Formula	Space group	System	Theory	Atomic volume [Å³/atom]
Hg2 Se3 Te1 Zn2	P3m1	-	hybrid DFT (HSE06)	27.7
Ge1 Si1 Sn2	C2	uniaxially strained by -1.2% along [100]	DFT (r2SCAN)	27.5